Calculated properties

Formula; System; Method; Remark; Result
gas-phase abstraction Cu(P(CH3)3)(acac) + Cl → Cu(P(CH2)(CH3)2)(acac) + HCl; acac: acetylacetonate; ωB97M-V//ωB97X-D3(BJ); this method missed its lab check on transition metals' reaction enthalpies; "ΔrH(298 K) -13.5 kJ mol⁻¹; ΔGr at 1 bar and 100 °C -20.4 kJ mol⁻¹; ΔGr at 1 bar and 200 °C -22.2 kJ mol⁻¹; ΔGr at 1 bar and 300 °C -24.0 kJ mol⁻¹; ΔGr at 1 bar and 400 °C -25.9 kJ mol⁻¹"
gas-phase protolysis Mo(CH2CHCH2)Cp(CO)2 + H2O2 → Mo(OOH)Cp(CO)2 + CH3CHCH2; -; PBE0-D3(BJ)//ωB97X-D3(BJ); the same calculation in ωB97M-V missed its lab check on transition metals' reaction enthalpies; ΔrH(298 K) 39.5 kJ mol⁻¹
gas-phase ligand exchange Rh(Me-amd)(CO)2 + Si2H6 → RhH(CO)2 + CH3NC(CH3)N(CH3)SiH2SiH3; Me-amd: N,N'-dimethylacetamidinate; r2SCAN-D4//ωB97X-D3(BJ); not checked against measurements; ΔrH(298 K) 95.6 kJ mol⁻¹
gas-phase protolysis Sc(acac)3 + HCl → Sc(acac)2Cl + Hacac; Hacac: acetylacetone (enol), acac: acetylacetonate; PBE0-D3(BJ)//ωB97X-D3(BJ); the same calculation in ωB97M-V missed its lab check on transition metals' reaction enthalpies; ΔrH(298 K) 18.8 kJ mol⁻¹
gas-phase reaction MoCp2 + C6H5OH → MoH(OC6H5)Cp2; "second reactant: a molecular model of a phenolic hydroxyl; surface modeled: an oxidised carbon mask, or a resist"; r2SCAN-D4//ωB97X-D3(BJ); not checked against measurements; ΔrH(298 K) -126.2 kJ mol⁻¹
ligand-exchange pathway from Sn(CH3)3Cl + Al(CH3)3 to Sn(CH3)4 + Al(CH3)2Cl in the gas phase; -; CCSD(T)//ωB97X-D3(BJ); not checked against measurements; ΔrH(298 K) -49.3 kJ mol⁻¹
the gas-phase protolysis SiH2FN(CH3)2 + HF → SiHF2N(CH3)2 + H2; -; ωB97M-V//ωB97X-D3(BJ); -; "ΔrH(298 K) -145.9 kJ mol⁻¹; ΔGr at 1 bar and 100 °C -139.2 kJ mol⁻¹; ΔGr at 1 bar and 200 °C -137.5 kJ mol⁻¹; ΔGr at 1 bar and 300 °C -136.1 kJ mol⁻¹; ΔGr at 1 bar and 400 °C -134.7 kJ mol⁻¹"
the gas-phase protolysis SiHCl2N(CH3)2 + HCl → SiCl3N(CH3)2 + H2; -; r2SCAN-D4//ωB97X-D3(BJ); -; ΔrH(298 K) -86.5 kJ mol⁻¹
gas-phase oxidative addition Ir(EtCp)(CO) + CH4 → IrH(EtCp)(CH3)(CO); -; r2SCAN-D4//ωB97X-D3(BJ); "the same calculation in ωB97M-V missed its lab check on transition metals' reaction enthalpies; strong spin-orbit coupling is left out"; ΔrH(298 K) -154.1 kJ mol⁻¹
gas-phase ligand exchange Ta((CH3)3CN)(N(CH3)2)3 + AlH(CH3)2 → TaH((CH3)3CN)(N(CH3)2)2 + Al(N(CH3)2)(CH3)2; -; r2SCAN-D4//ωB97X-D3(BJ); not checked against measurements; ΔrH(298 K) -5.3 kJ mol⁻¹
reaction of RuF5 with Si2Cl6 to form Ru(SiCl3)F4 and SiCl3F in the gas phase; -; CCSD(T)//ωB97X-D3(BJ); "not checked against measurements; a species has a lower, rearranged form"; ΔrH(298 K) -312.8 kJ mol⁻¹
Al(CH3O)2(CH3) + CH3OH → Al(CH3O)3 + CH4 (gas-phase protonolysis); -; PW6B95-D3(BJ)//ωB97X-D3(BJ); -; ΔrH(298 K) -128.2 kJ mol⁻¹